DFT results

With r2SCAN+rVV10, we obtain for a surface Si atom (bonded to 3 N, and to C of the adsorbate; 0.2 Å below the adsorbate-free surface's top heavy atom) beside intact adsorbed C2H4 on bare (0001) β-Si$_{3}$N$_{4}$ (0.67 nm⁻² coverage) (remark: the surface is metastable, as it has a lower form) a shortest bond length Si-N of 1.64 Å, a longest bond length Si-N of 1.85 Å and a bond length Si-C (to the adsorbate) of 1.89 Å.